compound; case; method; remark; log10 of an upper bound on the high-pressure rate constant in s⁻¹ at 200 °C; log10 of an upper bound on the high-pressure rate constant in s⁻¹ at 300 °C; log10 of an upper bound on the high-pressure rate constant in s⁻¹ at 400 °C
the gas-phase reaction In(iPr)Cl2 → InCl2 + iPr; -; a collision-limit estimate on CCSD(T)//PBE0-D3(BJ); not checked against measurements; -6.4; -1.9; 1.3
gas-phase reaction Rh(Me-amd)(CO)2 → Rh(Me-amd)(CO) + CO; Me-amd: N,N'-dimethylacetamidinato; a collision-limit estimate on ωB97M-V//PBE0-D3(BJ); not checked against measurements; -3.7; 0.1; 2.7
gas-phase reaction SnMe3(CH2SiMe3) → SnMe3 + CH2SiMe3; -; a collision-limit estimate on ωB97M(2)//PBE0-D3(BJ); not checked against measurements; -13.3; -7.4; -3.3
gas-phase reaction Sc(dmap)3 → Sc(dmap)2 + dmap; dmap: 1-dimethylamino-2-propoxo; a collision-limit estimate on ωB97M-V//PBE0-D3(BJ); "not checked against measurements; the functionals disagree widely"; -36.3; -26.1; -18.9